Simulation summary

| Formula | Space group | System | Method | Remark | Highest optical phonon frequency at Γ [1/cm] |
|---|---|---|---|---|---|
| LaFe2SiP | I4mm | - | HISS | without LO-TO splitting | 442 |
| V2Sn | I4/mmm | at 9 gigapascals | rVV10 | without LO-TO splitting | 285 |
| ordered Mg0.5Zn0.5Se0.5S0.5 | P1 | using the MgCdSeS cell parameters | HSE06 | without LO-TO splitting | 303 |
| Hf3Se | Cmcm | - | PBEsol | without LO-TO splitting | 214 |
| Zr3Sc2Zn | P4/mmm | - | PET-OMAD-S (machine-learned potential) | without LO-TO splitting | 179 |
| chalcopyrite ZnGeSb2 | I-42d | +1.5% (001) biaxial strain | PBEsol | without LO-TO splitting | 219 |
| NbRh5 | Cmmm | -1.2% (001) biaxial strain | PET-OMAD-S (machine-learned potential) | without LO-TO splitting | 252 |
| BNbO4 | F-43m | - | r2SCAN | without LO-TO splitting | 1134 |
| In5GaAs2Sb4 | C2 | +1.5% (001) biaxial strain | SOGGA | without LO-TO splitting | 213 |
| LaFeF6 | Fm-3m | +0.8% (110) biaxial strain | CAM-B3LYP | without LO-TO splitting | 610 |
| NaCdAs | F-43m | - | PET-MAD-S 1.6 (machine-learned potential) | without LO-TO splitting | 205 |
| GeSi7 | Cm | -2.4% biaxial strain in the (001) plane | HSE06 | without LO-TO splitting | 541 |
| Cu2CdSiS2Se2 | Fmm2 | at 2 gigapascals | SevenNet-l3i5 (machine-learned potential) | without LO-TO splitting | 457 |
| NbAgRu | P63/mmc | using the NbCuAg cell parameters | r2SCAN | without LO-TO splitting | 278 |
| tellurium disulfide | R-3m | [11-20] axis strained uniaxially by +3.6% | rev-vdW-DF2 | without LO-TO splitting | 277 |
| Ti2TaMo3 | Cmmm | [100] axis strained uniaxially by -1% | HSE06 | without LO-TO splitting | 259 |